Simulation summary

crystal  symmetry  system  method  remark  result
F + Ru system (two neutral atoms in free space)  -  lowest electronic state found  scalar-relativistic r2SCAN  -  energy of the HOMO with the atoms 1.1 Å apart -4.33 eV; energy of the HOMO with the atoms 1.2 Å apart -3.98 eV; energy of the HOMO with the atoms 1.3 Å apart -4.15 eV; energy of the HOMO with the atoms 1.4 Å apart -3.99 eV; energy of the HOMO with the atoms 1.5 Å apart -3.91 eV; energy of the HOMO with the atoms 1.6 Å apart -4.58 eV
Ge-O bond-breaking step for Ge (cluster model Ge(GeH3)3-OH) reacting with HCl in water  -  3 further explicit waters, etchant at 1 mol/L, its parts already together, direct path with no adduct  ωB97M-V/SMD//B3LYP-D4  this method missed its lab check; the change with temperature is unreliable  Gibbs energy of activation at 80 °C taken as the largest increase from the reactants or any preceding minimum on or off the reaction path 38.8 kJ mol⁻¹; decadic logarithm of the Eyring–Polanyi rate per bond in s⁻¹ at 80 °C with the pre-formed etchant complex at 1 mol dm⁻³ 7.1
initially clean MgO(100) with 5.7 adsorbed HCl molecules per nm²  -  1.41 nm² cell  HSE06//r2SCAN+rVV10  a rebuilt layer, which a real surface needn't reach  ΔE_vac vs. the unmodified surface (referenced to the potential deep in the slab) 2.68 eV
elementary step TaF5(ads) + H(ads) → TaF4(ads) + HF(ads) on the Si-terminated (10-12) surface of TaSi2  -  -  r2SCAN+rVV10//rev-vdW-DF2  this method puts whole depositions too far uphill  energy change of the surface reaction, each species adsorbed on its own 1.11 eV
first transition state in the aqueous cleavage of the Si-O bond of Si(OH)3-OCH3 (a cluster model of deposited SiO2) by HF  -  3 further explicit waters, etchant at 1 mol/L, associative path; at this point: Si-F forms  ωB97M-V/SMD//B3LYP-D4  -  Si-O Wiberg bond order (bond to the leaving group) 0.66; IAO net charge q(Si) of the central atom 1.91 e; partial charge on the leaving oxygen from intrinsic atomic orbital analysis -0.79 e; Si-F Wiberg bond order (forming bond) 0.21
In substituting for Li at a (11-20)-oriented 180° domain wall in R3c LiNbO3  -  the Y wall, charge +2, defect at (0.25, 0.25, 0.25) of the non-polar parent's rhombohedral cell, one defect per 82 Å² of wall  HSE06 on r2SCAN+rVV10 geometries  not checked against measurements  total barrier to moving the same area of domain wall with no defect present 0.219 eV
cluster of 2 W atoms on Si0.5Ge0.5(100)-2×1 whose dimer atoms are all singly H-terminated  -  lowest form found, including any reaction with the surface  r2SCAN+rVV10  it reacts with the surface, and a lower structure may well be missing  min. d(W–W), intracluster 2.40 Å; minimum distance to surface H atoms 1.71 Å; total Bader charge of the cluster 1.91 e; Hirshfeld-partitioned net spin moment on the supported cluster 0.0 μ_B; adhesion energy of the cluster to the support, without cluster relaxation energy (positive = attractive) 7.80 eV
Zn-site-doped ZnO (P63mc, [B]/([B]+[Zn]) = 2.78%, N_B = 1.2×10²¹ cm⁻³)  -  periodic array of neutral dopants, at the undoped r2SCAN lattice, no spin-orbit coupling  TASK on r2SCAN geometries  not checked against measurements  shift of the valence band maximum on doping, referenced to the host atomic cores -0.041 eV; spectral weight retained by the valence band edge 85 %; B character of the VBM 0.0 %; change in CBM energy due to doping, with the host atom cores as reference -0.135 eV; unfolded spectral weight of the conduction band minimum 97 %; B contribution to the conduction band minimum 0.8 %
Si(100)-(2×1) with two H per dimer, one on each dimer atom  -  reaction SiH2I2 → SiH2I* + I* (opening one of the surface's Si-Si bonds), 1.18 nm² cell, gas at 10 Pa  transition-state theory on r2SCAN+rVV10  this method missed its lab check on sticking probabilities; with estimated vibrations  log10 of the net rate per site in s⁻¹ at 150 °C, ignoring competing reactions -18.8; log10 of the net rate per site in s⁻¹ at 250 °C, ignoring competing reactions -15.2; log10 of the net rate per site in s⁻¹ at 350 °C, ignoring competing reactions -12.8; log10 of the net rate per site in s⁻¹ at 450 °C, ignoring competing reactions -11.3
gas-phase dissociative electron attachment e⁻ + LaCl2(NHMe) → LaCl2⁻ + NHMe  -  -  B2GP-PLYP-D3(BJ)//ωB97X-D3(BJ)  not checked against measurements  0 K thermochemical threshold energy 2.62 eV
nickel monoaluminide (NiAl)  Pm-3m  in shear on (110) along [001], other stresses relaxed  r2SCAN meta-GGA  -  elastic strain energy per atom at a shear strain of 1.4% 0.9 meV atom⁻¹; elastic strain energy per atom at a shear strain of 3.5% 5.9 meV atom⁻¹; elastic strain energy per atom at a shear strain of 7% 23.4 meV atom⁻¹; elastic strain energy per atom at a shear strain of 10.5% 51.6 meV atom⁻¹; elastic strain energy per atom at a shear strain of 14% 88.6 meV atom⁻¹; elastic strain energy per atom at a shear strain of 17.5% 132.0 meV atom⁻¹
amorphous In-Ga oxide (In:Ga = 2:1)  -  O atom (bonded to 3 In and 1 Ga; 3.74 Å from the defect) at an O vacancy (charge 0; the missing O was bonded to 1 In and 2 Ga; nearest metals Ga at 2.0 Å, In at 2.1 Å, Ga at 2.3 Å, In at 2.4 Å and In at 3.2 Å)  HSE06 on r2SCAN geometries  such values missed their lab check; a learned potential made the glass  C_Q(¹⁷O) -1.78 MHz
substitutional Ru on the Ta site in amorphous Ta50Si20N30  -  mean over sites  RPBE on r2SCAN geometries  not checked against measurements; a learned potential made the glass; sites were chosen for an easy hop of the host's atom  binding energy of the solute–V_Ta pair at neighbouring sites (positive = bound) -0.08 eV; hopping barrier to a neighbouring vacant Ta site 1.25 eV; vacancy-assisted diffusion activation energy measured from the Ta self-diffusion value (difference of migration barriers, less the binding to the vacancy) -0.28 eV
gaseous [BH2(vinyl)]2  -  -  PBE0-D3(BJ)  -  molecular dipole moment 0.00 D; E_HOMO -7.61 eV; calculated ΔE_HOMO-LUMO 6.13 eV; zero-point vibrational energy (ZPVE) 347.7 kJ mol⁻¹; standard molar entropy at 298 K 346 J/(mol K); strongest IR band position (harmonic) 1666 cm-1
a 3-atom Rh cluster on monolayer MoS2  -  lowest form found, unreacted with the surface  rev-vdW-DF2  the same calculation in r2SCAN+rVV10 missed its lab check; rests on an intact structure that is metastable against reacting with the surface  E_b/n relative to isolated adatoms (positive = attractive) 0.55 eV; E_(N−1) + E_1 − E_N (adsorbed clusters and isolated adatom) 0.93 eV; E_f/atom, referenced to the bulk metal 2.29 eV; mean adsorption energy per atom relative to free atoms (positive = exothermic) 3.82 eV
amorphous Si2N2O surface model with NH2, OH and NH groups at respective areal densities of 1.7, 3.4 and 3.4 nm⁻²  -  reaction O-H* + SiH4 → O-SiH3* + H2, 1.18 nm² cell, gas at 10 Pa  transition-state theory on HSE06-D3(BJ)//r2SCAN+rVV10  r2SCAN+rVV10 missed its lab check on sticking probabilities; its edge-sharing tetrahedra may be unusually reactive; one patch of a glass that a learned potential made; the slab has a lower form  log10 of the net rate per site in s⁻¹ at 150 °C, ignoring competing reactions -10.4; log10 of the net rate per site in s⁻¹ at 250 °C, ignoring competing reactions -8.1; log10 of the net rate per site in s⁻¹ at 350 °C, ignoring competing reactions -6.5; log10 of the net rate per site in s⁻¹ at 450 °C, ignoring competing reactions -5.4
C49 titanium disilicide  Cmcm  r2SCAN structure, axes a < c < b  HSE06 + Boltzmann transport with a constant relaxation time  the same calculation in r2SCAN missed its lab check on Hall coefficients for a constant mean free path; a component's sign depends on the scattering that is assumed; so anisotropic that a polycrystal's value can lie far from the mean  initial slope dρ_H/dB of the ordinary Hall resistivity for B ∥ a at 295 K (negative if electron-like) -14.1 ×10⁻¹⁰ m³/C; initial slope dρ_H/dB of the ordinary Hall resistivity for B ∥ b at 295 K (negative if electron-like) -1.88 ×10⁻¹⁰ m³/C; ordinary weak-field Hall coefficient at 295 K with the field along the c axis (negative for electron-like carriers) -3.88 ×10⁻¹⁰ m³/C; directional mean of the ordinary Hall coefficient for ω_cτ ≪ 1 at 295 K (R_H < 0 for electrons) -6.63 ×10⁻¹⁰ m³/C
lanthanum-doped Al0.67Sc0.33N, hexagonal BN-like polymorph with planarity enforced, 4.17% cation-site doping  -  stress-free, one quasi-random Al30Sc16La2N48 cell  GGA-PBEsol  not checked against measurements  energy relative to the wurtzite phase 91.0 meV per formula unit
O vacancy near the SiO2/strained-Si0.5Ge0.5(001) interface, strain set by Si  -  0.9 Å into the Si0.5Ge0.5 from interface 1, total charge 0, reaction: Si-Si + H2 → Si-H + H-Si  RPBE + transition-state theory with a kT/h prefactor  one path at one site in one model; not checked against measurements  log10 k_−1 (k_−1 in s⁻¹, reverse step, ZPE-corrected) at 125 °C -8.5; log10 k_−1 (k_−1 in s⁻¹, reverse step, ZPE-corrected) at 400 °C 0.5
CuAu-I ordered InGaAs2  P-4m2  antimony substitutional on gallium, In and Ga in alternate (001) planes (the real alloy is mostly random), charge +2, atom: As with 1 Ga at 2.53 Å, 1 Sb at 2.63 Å and 2 In at 2.67 Å, 2.6 Å from the defect  r2SCAN ΔSCF  such values missed their lab check; one k-point can split like atoms by about 0.3 eV  As 3d initial-state CLS vs. defect-free bulk 1.04 eV
dissociative electron attachment to gas-phase WOBr3 yielding WBr3⁻ + O  -  -  PBE0-D3(BJ)//ωB97X-D3(BJ)  not checked against measurements  0 K thermochemical threshold energy 4.86 eV
H-covered GaN(0001)  -  reaction GaH(g) → GaH* (adsorption of a growth species), H on three top atoms in four, 1.05 nm² cell  ωB97M-V//r2SCAN+rVV10  not checked against measurements  adsorption energy (negative values indicate binding) -2.16 eV
H-transfer step from adsorbed SiHF to the Rh(211) surface, SiHF* → SiF* + H*  -  -  non-spin-polarized r2SCAN+rVV10//rev-vdW-DF2 in VASP  the same calculation in rev-vdW-DF2 missed its lab check; these minima needn't be the lowest  forward energy barrier measured from the nearest reactant-side minimum along the reaction path 0.102 eV; activation energy for the back reaction from the local minimum just after the saddle point 0.485 eV
gas-phase reaction As(OH)3 → As(OH)2 + OH  -  -  ωB97M(2)//PBE0-D3(BJ)  not checked against measurements  enthalpy of bond dissociation at 298 K 388.8 kJ mol⁻¹